First-principles data

SrMo₂O₂(P₂O₇)₂ [P2₁/c, #14] / r²SCAN+U / elastic constant (C46) 14.9 GPa
C₁₄H₁₀O₂ [P1̄, #2] / r²SCAN+rVV10 / elastic constant (C11) 17.2 GPa / elastic constant (C12) 7.3 GPa / elastic constant (C13) 10.4 GPa / elastic constant (C22) 22.4 GPa / elastic constant (C23) 11.7 GPa / elastic constant (C33) 16.4 GPa
AgRhF₆ [P1̄, #2] / DFT-r2SCAN / elastic constant (C24) 5.4 GPa / elastic constant (C25) -7.5 GPa / elastic constant (C26) -1.6 GPa / elastic constant (C34) -8.0 GPa / elastic constant (C35) 6.3 GPa / elastic constant (C36) -1.5 GPa
La₃BiO₇ [Cmcm, #63] / DFT-r2SCAN / elastic constant (C11) 198 GPa / elastic constant (C12) 88.6 GPa / elastic constant (C13) 89.0 GPa / elastic constant (C22) 221 GPa / elastic constant (C23) 107 GPa / elastic constant (C33) 238 GPa
Ta₃Nb₂Pt [P4/mmm, #123] / DFT-r2SCAN / elastic constant (C11) 283 GPa / elastic constant (C12) 197 GPa / elastic constant (C13) 162 GPa / elastic constant (C33) 320 GPa / elastic constant (C44) 54.3 GPa / elastic constant (C66) 53.6 GPa
ZnCoP₂O₇ [P1̄, #2] / r²SCAN+U / elastic constant (C24) 15.4 GPa / elastic constant (C25) -1.3 GPa / elastic constant (C26) 10.7 GPa / elastic constant (C34) 7.3 GPa / elastic constant (C35) -25.7 GPa / elastic constant (C36) -0.9 GPa
PdSnS3 [C2/m] / r²SCAN+rVV10 / elastic constant (C44) 17.6 GPa / elastic constant (C55) 6.2 GPa / elastic constant (C66) 6.2 GPa / elastic constant (C15) -0.7 GPa / elastic constant (C25) -0.2 GPa / elastic constant (C35) 2.4 GPa
LaRhGa6 [P4/mmm] / DFT-r2SCAN / elastic constant (C11) 154 GPa / elastic constant (C12) 52.8 GPa / elastic constant (C13) 70.0 GPa / elastic constant (C33) 148 GPa / elastic constant (C44) 38.4 GPa / elastic constant (C66) 37.7 GPa
Ba₂Pd₆SiP [R3̄m, #166] / DFT-r2SCAN / elastic constant (C11) 146 GPa / elastic constant (C12) 78.3 GPa / elastic constant (C13) 80.8 GPa / elastic constant (C33) 135 GPa / elastic constant (C44) 25.8 GPa / elastic constant (C14) -9.0 GPa
Ba₂PtSn [P2₁/m, #11] / DFT-r2SCAN (remark: elastically unstable) / elastic constant (C46) 6.8 GPa
Mg₃PdAu [Cmcm, #63] / DFT-r2SCAN / elastic constant (C44) 56.7 GPa / elastic constant (C55) 10.8 GPa / elastic constant (C66) 56.6 GPa
CaAg(SO4)2 [P-1] / DFT-r2SCAN / elastic constant (C24) -5.7 GPa / elastic constant (C25) -3.8 GPa / elastic constant (C26) 6.3 GPa / elastic constant (C34) -19.9 GPa / elastic constant (C35) -4.5 GPa / elastic constant (C36) 6.2 GPa